iron platinum oxide (FePtO4) in Cmmm by r2SCAN+U => density of states at the Fermi level 0.41 per eV per atom